Computed values

Nb on Zr's site next to Si on Zr's site in monoclinic ZrO2 (P21/c) (charge 0, spin 1/2, about C1 symmetry, nucleus: Zr with 7 O at 2.03 to 2.36 Å, 3.5 Å from the atom with the most spin) was studied in DD-PBE0 on HSE06 geometries (remark: not checked against measurements), where its ⁹¹Zr nuclear quadrupole coupling constant (NQCC) equals -52.0 MHz.